Compound & Symmetry & System & Theory & Remark & Work function [eV] \\
\hline
Sc$_2$CuGa$_3$ & P3m1, trigonal & (11$\bar{2}$0)-oriented surface, 6.3 Å thick film & HSE06 hybrid DFT & - & 4.1 \\
L12 TiIr3 & Pm-3m & (111) surface, 4.4 Å film & r2SCAN+rVV10 & - & 4.9 \\
YbNi2Si2 & I4/mmm & (100) surface, 5.8 Å film & DFT (PBEsol) & - & 4.1 \\
Pt$_3$Pd$_2$Zn$_4$ & P$\bar{3}$m1, trigonal & (10$\bar{1}$1)-oriented surface, 10.1 Å thick film & HISS & - & 4.4 \\
TiTaNb$_2$N$_4$ & P4mm, tetragonal & (110)-oriented surface, 6.5 Å thick film & HSE06 hybrid DFT & - & 2.6 \\
YNpSb$_2$ & P4/mmm, tetragonal & (110)-oriented surface, 6.1 Å thick film & PBEsol+SOC & - & 4.1 \\
CoNiCuAl & F$\bar{4}$3m, cubic & (110)-oriented surface, 7.9 Å thick film & r2SCAN meta-GGA & doubtful & 4.8 \\
Mg$_3$Zr$_4$ & P6$_3$/m, hexagonal & (0001)-oriented surface, 12.4 Å thick film & mBEEF & - & 4.0 \\
VPd & - & film with its surfaces parallel to the (001) planes, roughly 12 Å in thickness, outermost Pd sites occupied by Ag & DFT (PBEsol) & - & 4.4 \\
AuSn & Pnma & (100) surface, 4.3 Å film & r2SCAN meta-GGA & - & 4.4 \\
Ti$_3$Ir$_2$NiGa$_3$ & P$\bar{6}$2m, hexagonal & (10$\bar{1}$0)-oriented surface, 6.1 Å thick film & vdW-DF-cx & - & 4.1 \\
Fe3Pt2 & - & (001) film, about 9 Å thick ({100} on the underlying cubic axes), with Co for the outermost Fe & vdW-DF-cx+SOC & - & 4.9 \\
FeCo5 & P-62m & (10-10) surface, 3.7 Å film & r2SCAN meta-GGA & - & 4.5 \\
ScNiAlN & P4/nmm, tetragonal & (100)-oriented surface, 9.9 Å thick film & DFT (PBEsol) & - & 3.7 \\
BaMnRuP2 & I-4m2 & (100) surface, 3.9 Å film & DFT (PBEsol) & - & 4.2 \\
CaCu$_2$GaGe & Imm2, orthorhombic & (010)-oriented surface, 12.2 Å thick film & HSE03 & - & 3.7 \\
La$_2$Sb & P4/nmm, tetragonal & (101)-oriented surface, 16.4 Å thick film & HSE06 hybrid DFT & - & 2.5 \\
MnBiO$_4$ & I4$_1$/amd, tetragonal & (110)-oriented surface, 7.7 Å thick film & r2SCAN+rVV10 & - & 6.0 \\
CaCo$_2$Si$_2$N & I4/mmm, tetragonal & (100)-oriented surface, 3.7 Å thick film & HSE06 hybrid DFT & - & 3.9 \\
CaAg$_2$Sn & Pmmn, orthorhombic & (100)-oriented surface, 12.2 Å thick film & HISS & - & 3.8 \\
SrRh$_2$As$_2$ & P2$_1$/c, monoclinic & (001)-oriented surface, 12.6 Å thick film & DFT (PBEsol) & - & 4.1 \\
RhCo2Ni2Al5 & P4/mmm & (110) surface, 8.1 Å film & HSE06 hybrid DFT & doubtful & 4.9 \\
TaNbCo & Fmmm, orthorhombic & (110)-oriented surface, 6.4 Å thick film & SOGGA & - & 4.2 \\
ordered Pt$_2$Ge$_{0.2}$Si$_{0.8}$ & C2/m, monoclinic & (100)-oriented surface, 10.2 Å thick film & DFT (PBEsol) & - & 5.4 \\
Au$_3$Sn$_2$Ge$_2$ & C2/m, monoclinic & (001)-oriented surface, 6.2 Å thick film & r2SCAN meta-GGA & - & 4.3 \\
Mg8Ag6Sn & R-3 & (10-11) surface, 12.8 Å film & HSE06 hybrid DFT & - & 4.0 \\
TaZn$_8$ & I4/mmm, tetragonal & (110)-oriented surface, 11.6 Å thick film & r2SCAN+rVV10+SOC & - & 4.4 \\
BaPtGa$_3$ & - & film with its surfaces parallel to the (100) planes, with a thickness of about 11 Å & HSE06 hybrid DFT & - & 3.6 \\
ZrWMoN$_2$ & Cc, monoclinic & (010)-oriented surface, 10.4 Å thick film & vdW-DF-cx & - & 3.5 \\
Nb2W2Mo3 & C2/m & (100) surface, 5.0 Å film & HSE03+SOC & - & 4.0 \\
BaMg$_2$AgGa & I4mm, tetragonal & (100)-oriented surface, 4.7 Å thick film & HSE06 hybrid DFT & - & 2.6 \\
RuPtO$_4$ & P2$_1$/c, monoclinic & (010)-oriented surface, 6.7 Å thick film & r2SCAN meta-GGA & - & 6.3 \\